Ta7Cr6, (10-11) film, about 8 Å thick, with Co for the outermost Cr
functional: DFT-PBEsol
electron work function: 4.3 eV

Pt2SnBi (P-6m2, hexagonal), (11-20) surface plane, 6.4 Å film
functional: r2SCAN+SOC
electron work function: 4.5 eV